formula; functional; remark; Ru-C distance in the transition state (breaking bond) [Å]; C-H distance in the transition state (forming bond) [Å]; magnitude of the transition state's imaginary frequency (rigid slab) [cm-1]; net Bader charge on the adsorbate in the transition state [e]; zero-point correction to the forward barrier [eV]
RuO(CH₃)F₃* + H* → RuOF₃* + CH₄* on Ru(0001); rev-vdW-DF2; "a much lower path may exist; the saddle is mainly another motion than the bond's breaking"; 2.10; 2.08; 37; -1.68; 0.08